compound; space group; case; method; remark; result
CsKZn2P2 (cesium potassium zinc phosphide); P-3m1, No. 164; -; GGA-PBEsol; -; average electron effective mass 0.40 m0
Nb3TiCN3; P4mm, No. 99; -; r²SCAN; -; cell volume per atom 10.6 Å^3/atom
LiCdSeI; R3m; -; r2SCAN-L; -; average electron effective mass 0.18 m0
orthorhombic AgCNS; -; -; GGA-PBEsol; -; "frequency of the lowest Γ-point optical mode (negative values denote imaginary frequencies) 18.13 1/cm; mean electronic dielectric constant ε∞ 4.105; direction-averaged n(0) 2.026"
intermetallic Ti2HfRh3; P4/mmm, No. 123; lattice fixed to that of Ti2NbRh3; r²SCAN; -; c-axis resistivity scaling figure of merit (ρ0λ) 17.80 10⁻¹⁶ Ω m²
Pt5Se6Te4; P3m1; at 1.5 GPa; optB86b-vdW; -; density of states N(E) averaged over approximately EF ± 0.4 eV 0.338 states/eV per atom
MgCd4Te2S3; Cm; -; r2SCAN+D3(BJ); doubtful: it includes the strain energy of another functional's geometry; ΔH_mix relative to MgCd4Te5 (Imm2) and MgCd4S5 (Imm2) 33.26 meV/atom
intermetallic Nb4Pd; C2/m, No. 12; -; MACE-MPA-0 (machine-learned potential); -; formation energy -0.10 eV per atom
GaAlSb2; Pmm2; -; AM05; -; average electron effective mass 0.05 m0
Zr3MnO (zirconium manganese oxide); Pm-3m, No. 221; -; GGA-PBEsol; -; frequency of the lowest Γ-point optical mode (negative values denote imaginary frequencies) 130.0 1/cm
CaZn7O8 (calcium zinc oxide); P3m1, No. 156; -; GGA-PBEsol; -; θD from elastic constants 373.2 K
intermetallic LaPt; P63/mmc, No. 194; -; HSE; -; "density of states N(E) averaged over approximately EF ± 0.2 eV 0.471 states/eV per atom; mean magnitude of the group velocity on the Fermi surface 6.251 10⁵ m/s"
YMoSi (yttrium molybdenum silicide); P4/nmm, No. 129; -; GGA-PBEsol; -; "density of states N(E) averaged over approximately EF ± 0.2 eV 0.803 states/eV per atom; elastic stiffness constant C11 145.5 GPa; elastic stiffness constant C12 164.3 GPa; elastic stiffness constant C13 69.08 GPa; elastic stiffness constant C33 208.5 GPa; elastic stiffness constant C44 80.45 GPa"
Zn2Si2AsP3; C2; -; HSE; -; computed E_gap 1.90 eV
Tl2SbBi; I-42d, No. 122; -; GGA-PBEsol; -; cell volume per atom 38.5 Å^3/atom
CsRbPb2F6 (cesium rubidium lead fluoride); Pm, No. 6; -; r²SCAN; -; "shear modulus (VRH average) 5.12 GPa; E_VRH 13.45 GPa; isotropic Poisson ratio (VRH) 0.314; longitudinal sound velocity vl (polycrystalline) 1.893 km s⁻¹; isotropic aggregate VS 0.987 km s⁻¹"
ordered Ba0.8Ca0.2O; I4/m, No. 87; -; GGA-PBEsol; -; "reciprocal of the direction-averaged inverse hole effective mass 0.924 m0; shear modulus (VRH average) 39.28 GPa; E_VRH 100.8 GPa; elastic stiffness constant C11 134.2 GPa; elastic stiffness constant C12 53.78 GPa; elastic stiffness constant C13 47.68 GPa"
CaO (calcium oxide); P63/mmc, No. 194; (0001) in-plane biaxial strain of +0.75%; rigid-ion Morse (force field); -; "E(ε) − E(0) 1.134 meV/atom; mean biaxial stress (tension positive) 1.742 GPa"
CaLuS2 (calcium lutetium sulfide); P4/mmm, No. 123; -; HSE; doubtful: it includes the strain energy of another functional's geometry; formation energy -2.10 eV per atom
B2PAs; I-42d, No. 122; uniaxial strain ε = -3% along [110]; PET-MAD-S 1.6 (machine-learned potential); -; "E(ε) − E(0) 12.11 meV/atom; uniaxial normal stress (compression negative) -10.50 GPa"
K2LaYTe4 (potassium lanthanum yttrium telluride); P2/m, No. 10; -; DFT-LDA; -; reciprocal of the direction-averaged inverse hole effective mass 0.377 m0
KRbNaInF6; F-43m; -; N12-SX; -; computed minimum direct band gap 7.691 eV
intermetallic Pt2Co4AlGa5; I4/mmm, No. 139; -; SevenNet-l3i5 (machine-learned potential); -; "elastic stiffness constant C44 52.73 GPa; isotropic Poisson ratio (VRH) 0.396; longitudinal sound velocity vl (polycrystalline) 4.725 km s⁻¹; isotropic aggregate VS 1.960 km s⁻¹; θD from elastic constants 281.1 K"
Se5S3; P1, No. 1; -; rVV10; -; formation energy 0.02 eV per atom